At the DFT-PBEsol level, Be3MnAu3Hg in R3 (-1.5% equibiaxial strain in (0001)) shows a net spin moment of 0.00 μB per atom.